Task: estimate the r²SCAN result for Pd₅GaAs (space group P4/mmm) (remark: metallic, and in good metals electrons carry most of the heat).
Answer: Pugh ratio (K/G) 2.58, longitudinal wave velocity 4.96 km s⁻¹, S-wave velocity V_S 2.50 km s⁻¹, v_m 2.81 km s⁻¹, T_D 336 K and minimum lattice thermal conductivity κ_min 0.90 W/(m·K)

Task: estimate the r²SCAN+U result for SrV₃O₇ (space group Pnma).
Answer: shear elastic modulus 29.9 GPa, E-modulus 72.4 GPa, Poisson's ratio ν 0.21, density 3.88 g/cc, bulk modulus of elasticity 20.3 GPa and universal elastic anisotropy index 6.4

Q: What does r²SCAN give for PtAuZn₂ (space group P4/mmm)?
A: The calculated E_g^SOC is 0.00 eV.

Task: estimate the r²SCAN result for Sc₆Sn₂O (space group Fm3̄m).
Answer: unscreened plasma frequency 2.61 eV, √⟨v_F²⟩ 3.16 ×10⁵ m/s, ρ·λ 23.7 ×10⁻¹⁶ Ω m² and degree of transport spin polarisation -20 %